Simulation summary

According to PBEsol, Co3Cu4 (Imm2, No. 44) has a lowest optical phonon at the zone centre (negative if imaginary) of 72.78 cm⁻¹.
At the EAM (force field) level, Fe5Pd4Pt (P4/mmm, No. 123) shows a lowest optical phonon at the zone centre (negative if imaginary) of 46.20 cm⁻¹.
According to PET-MAD-S 1.6 (machine-learned potential), GaInPd2 (P4/mmm, No. 123) has a lowest optical phonon at the zone centre (negative if imaginary) of 77.46 cm⁻¹.
At the PET-OMat-S (machine-learned potential) level, CaGeIr2Si (I4mm, No. 107) shows a lowest optical phonon at the zone centre (negative if imaginary) of 117.6 cm⁻¹.
At the MACE-MPA-0 (machine-learned potential) level, HfN2V2W (P4mm, No. 99) shows a lowest optical phonon at the zone centre (negative if imaginary) of 74.25 cm⁻¹.
At the PBEsol level, Ga2Mg4Sr (Cmmm, No. 65) shows a lowest optical phonon at the zone centre (negative if imaginary) of 85.32 cm⁻¹.
At the PBEsol level, Mg2Rh (Cmcm, No. 63) shows a lowest optical phonon at the zone centre (negative if imaginary) of 71.27 cm⁻¹.
According to PET-OMat-S (machine-learned potential), La5As4Bi (R-3m) has a lowest optical phonon at the zone centre (negative if imaginary) of 44.57 cm⁻¹.
According to PBEsol, Hg2MgSeTe2 (Cm, No. 8) has a lowest optical phonon at the zone centre (negative if imaginary) of 22.79 cm⁻¹.
According to PBEsol, In2PdSc (C2/m, No. 12) (remark: doubtful: it relaxed to a cell whose proportions differ from the given one's by over 8%) has a lowest optical phonon at the zone centre (negative if imaginary) of 57.54 cm⁻¹.
According to PBEsol, AlCo2Ti (Imm2, No. 44) has a lowest optical phonon at the zone centre (negative if imaginary) of 169.7 cm⁻¹.
At the MACE-MPA-0 (machine-learned potential) level, CaIn7Ir2 (I4/mmm, No. 139) shows a lowest optical phonon at the zone centre (negative if imaginary) of 43.11 cm⁻¹.
At the r²SCAN level, PdSnS (Pca21) shows a lowest optical phonon at the zone centre (negative if imaginary) of 85.04 cm⁻¹.
According to EAM (force field), Al2CuNi (R3m, No. 160) (remark: doubtful: it relaxed to a cell whose proportions differ from the given one's by over 8%) has a lowest optical phonon at the zone centre (negative if imaginary) of 83.63 cm⁻¹.
According to r²SCAN, MnRh3Pt (P21/m) (remark: not the ground state) has a lowest optical phonon at the zone centre (negative if imaginary) of 107.5 cm⁻¹.
At the PET-MAD-S 1.6 (machine-learned potential) level, Ga2Y3Zn (P-3m1, No. 164) shows a lowest optical phonon at the zone centre (negative if imaginary) of 50.41 cm⁻¹.
According to PBEsol, Al3V4 (I4/mmm, No. 139) has a lowest optical phonon at the zone centre (negative if imaginary) of 145.9 cm⁻¹.
At the rVV10 level, Hf2SeTe3 (Pm, No. 6) shows a lowest optical phonon at the zone centre (negative if imaginary) of 43.59 cm⁻¹.
According to PBEsol, PTeY2 (P63/mmc, No. 194) has a lowest optical phonon at the zone centre (negative if imaginary) of 78.26 cm⁻¹.
According to PBEsol, CoFe4NiPt2 (P4mm, No. 99) has a lowest optical phonon at the zone centre (negative if imaginary) of 63.45 cm⁻¹.
At the PBEsol level, V2Pt3Pd (Cmmm) shows a lowest optical phonon at the zone centre (negative if imaginary) of 96.93 cm⁻¹.
At the PBEsol level, Rh3Si (I4/mcm, No. 140) shows a lowest optical phonon at the zone centre (negative if imaginary) of 71.00 cm⁻¹.
At the SevenNet-0 (machine-learned potential) level, C5Hf2Zr3 (C2/m, No. 12) shows a lowest optical phonon at the zone centre (negative if imaginary) of 114.8 cm⁻¹.
At the SevenNet-l3i5 (machine-learned potential) level, BaO6Sr5 (C2/m, No. 12) shows a lowest optical phonon at the zone centre (negative if imaginary) of 86.26 cm⁻¹.
At the PBEsol level, Al2In3N3P2 (Cm, No. 8) shows a lowest optical phonon at the zone centre (negative if imaginary) of 66.11 cm⁻¹.
According to PET-MAD-S 1.6 (machine-learned potential), AgMoPt2 (P4/mmm, No. 123) has a lowest optical phonon at the zone centre (negative if imaginary) of 93.02 cm⁻¹.
At the PBEsol level, Ru6V5Zn (Cmmm, No. 65) shows a lowest optical phonon at the zone centre (negative if imaginary) of 104.2 cm⁻¹.
According to PBEsol, Ta5Mo (P-3m1) has a lowest optical phonon at the zone centre (negative if imaginary) of 107.4 cm⁻¹.
According to PET-OMat-S (machine-learned potential), CuInPd2 (I4/mmm, No. 139) has a lowest optical phonon at the zone centre (negative if imaginary) of 112.7 cm⁻¹.
At the PBEsol level, Ag4CuZn5 (P4/mmm, No. 123) shows a lowest optical phonon at the zone centre (negative if imaginary) of 51.86 cm⁻¹.
At the PBEsol level, As2SSc3 (P-3m1, No. 164) shows a lowest optical phonon at the zone centre (negative if imaginary) of 123.7 cm⁻¹.
At the PET-OMat-S (machine-learned potential) level, GeRh2SiSr (P4/nmm, No. 129) shows a lowest optical phonon at the zone centre (negative if imaginary) of 74.82 cm⁻¹.